Simulation summary

Q: What does RPBE on rescaled PBEsol geometries give for the (6 -1 1) facet of RuAl (Pm-3m) (unreconstructed, vicinal to Al-ended (100), lowest-energy edge termination in PBEsol at midway chemical potentials, whose least coordinated atom is Al with 6 neighbours, stoichiometric) (remark: not checked against measurements)?
A: The work function is 3.62 eV.

Task: estimate the r2SCAN+rVV10 result for the reaction Si-O + NH3 → Si-NH2 + H-O of one molecule with one Si-O bond in methyl-terminated OSG (SiCOH) with Me/Si = 1.0 (Si22C22O33H66 cell) (at one 1.65 Å bond picked for a low transition state and for a low product, with the attacked Si bonded to 3 O and 1 C, and the leaving O to 2 Si at an angle of 128° to the bond, with the molecule beside it, before it reacts) (remark: the glass is a bond-switching model).
Answer: Bader charge of the attacked Si 3.14 e, Bader charge of the leaving O -1.64 e, Bader charge of the molecule's N -1.18 e and Bader charge of the transferred H 0.38 e

Q: What does DD-PBE0 on HSE06 geometries give for an Au substitutional on Hf in m-HfO2 (charge 0, spin 1/2, about C1 symmetry, nucleus: Hf with 7 O at 2.04 to 2.26 Å, 2.1 Å from the atom with the most spin) (remark: this charge is never the stable one; the isotropic part lacks core polarization)?
A: The isotropic ¹⁷⁷Hf hyperfine coupling a is -19.1 MHz and the axial ¹⁷⁷Hf hyperfine coupling b (A∥ = a + 2b) is -0.85 MHz.

Task: estimate the transition-state theory on PBE0-D3(BJ) with Lindemann falloff result for the gas-phase reaction Sc(Me-amd)Cp2 → Sc(CH3)Cp2 + CH3NCNCH3 (Me-amd: N,N'-dimethylacetamidinate) (remark: the same calculation in ωB97M-V missed its lab check on main-group rates; the saddle lies below the separated products; a bond opens before this saddle, over an unknown barrier).
Answer: log10 of an upper bound on the rate constant in s⁻¹ (300 °C, in 100 Pa of N2) -9.3

Task: estimate the LAK + Boltzmann transport with a constant mean free path result for CuBe2 (Fd-3m) (r2SCAN structure) (remark: the same calculation in r2SCAN missed its lab check; the mean Hall coefficient's sign depends on the scattering that is assumed).
Answer: ordinary weak-field Hall coefficient at 295 K (negative if electron-like) 0.357 ×10⁻¹⁰ m³/C

Q: What does ωB97M-V//ωB97X-D3(BJ) give for the gas-phase dissociation HfCl3(OH)⁺ → HfCl2(OH) + Cl⁺ (remark: not checked against measurements)?
A: The dissociation energy at 0 K is 7.21 eV.

Q: What does r2SCAN+rVV10 give for a free-standing (11-20) film of 6 cation layers cut from α (corundum, R-3c) Al2O3 (indexed on a 4.8 × 4.8 × 13.0 Å cell, with 4 HF taken up on each face per 36 Å² cell) (remark: the same calculation in HSE06 missed its lab check; some molecules are loosely bound and turn easily; sensitive to the arrangement of H; the k-mesh can miss a band edge)?
A: The ionisation energy (from the bulk band edge, mean of both faces) is 8.04 eV.

Q: What does CCSD(T)//ωB97X-D3(BJ) give for the gas-phase dissociative electron attachment e⁻ + LiCl → Li⁻ + Cl (remark: not checked against measurements)?
A: The thermochemical threshold energy at 0 K is 4.17 eV.

Task: estimate the PBE0-D3(BJ)//ωB97X-D3(BJ) result for the gas-phase ion-pair formation e⁻ + CHCl=CHCl → CHClCH⁺ (rearranged) + Cl⁻ + e⁻ (parent molecule: (Z)-1,2-dichloroethylene) (remark: not checked against measurements).
Answer: thermochemical threshold energy at 0 K 8.51 eV

Q: What does harmonic transition-state theory on r2SCAN+rVV10//rev-vdW-DF2 give for the dissociation step *Ti(HCl)NCl3 → *TiNCl3 + *HCl on the (100) facet of TiN terminated by both N and Ti (remark: the same calculation in rev-vdW-DF2 missed its lab check on barriers; freeing the products takes more than this barrier; only an estimate, as no saddle converged; a reactant or product has no intact minimum)?
A: The log10 of the forward rate constant in s⁻¹ (200 °C) is 9.8, the log10 of the forward rate constant in s⁻¹ (300 °C) is 10.3 and the log10 of the forward rate constant in s⁻¹ (400 °C) is 10.6.

Q: What does RPBE//rev-vdW-DF2 give for the decomposition of surface-bound MoBr2 to surface-bound MoBr and bromine adatom on Mo(110) (remark: the barrier may be too low, as DFT didn't follow the whole path)?
A: The activation barrier from the adsorbed reactant is 0.43 eV.

Task: estimate the r²SCAN result for an O atom (neighbours Ga at 1.92 Å (which has 4 O), In at 2.20 Å (4 O), In at 2.24 Å (5 O), In at 2.35 Å (6 O); 2.7 Å from the defect) at an O vacancy (charge +1; the missing O was bonded to 2 In and 2 Zn; nearest metals Zn at 1.9 Å, In at 2.2 Å, In at 2.3 Å, Zn at 2.5 Å and Zn at 3.2 Å) in amorphous InGaZnO4 (cooled at 270 K/ps) (remark: a learned potential made the glass; this form is never the stable one in HSE06).
Answer: net s spin on the atom (in its PAW sphere) 0.009 electrons and net p spin on the atom (in its PAW sphere) 0.035 electrons

Q: What does r2SCAN+rVV10 give for the etch step (*Ge)3GeH + HCl(g) → (*Ge)3GeCl + H2(g) (HCl replacing H) on hydrogen-terminated germanium (111) with one Ge-H bond per top-layer atom (1.25 nm² cell) (remark: not checked against measurements)?
A: The adsorption energy before reaction (negative if bound) is -0.13 eV, the reaction energy (from the separated reactants to the separated products) is -0.74 eV, the reaction energy (from the separated reactants to the adsorbed products, before desorption) is -0.77 eV and the desorption energy of the gaseous product is 0.03 eV.

Task: estimate the rev-vdW-DF2//r2SCAN+rVV10 result for a full inhibitor layer of butanethiol (bound by BuSH + NH2* → C4H9S* + NH3) on amorphous Si2N2O with 1.7 NH2, 3.4 OH and 3.4 NH per nm² (1.18 nm² cell, 1.7 molecules per nm²) (remark: r2SCAN+rVV10 missed its lab check on layers' densities and losses; another form might fill its gaps; one patch of a glass that a learned potential made; the slab has a lower form; this layer may not form).
Answer: mean reaction energy per molecule -0.25 eV and reaction energy of putting back the most weakly held molecule -0.22 eV

Q: What does scalar-relativistic PBE0 give for the Li + Xe system (two neutral atoms in free space) (lowest electronic state found, relative to the separate atoms) (remark: not checked against measurements)?
A: The interaction energy (0.35 Å apart) is 950.3 eV, the interaction energy (0.4 Å apart) is 689.6 eV, the interaction energy (0.45 Å apart) is 517.3 eV, the interaction energy (0.5 Å apart) is 396.5 eV, the interaction energy (0.6 Å apart) is 240.5 eV and the interaction energy (0.7 Å apart) is 150.3 eV.

Task: estimate the HSE06 ΔSCF on r2SCAN+rVV10 geometries result for a C atom (in C11H21O2; bonded to H and 2 C) of reacted 2,2,6,6-tetramethyl-3,5-heptanedione (enol) (turned into C11H21O2 (with H from the slab, on Si)) on Si(100)-(2×1), with one H on each dimer atom (coverage 0.42 per nm²) (remark: its lab check passed, but had no case like this; other products may be lower).
Answer: core-level C 1s binding energy (from the vacuum level of the adsorbate-free surface, calibrated to one measured line) 288.42 eV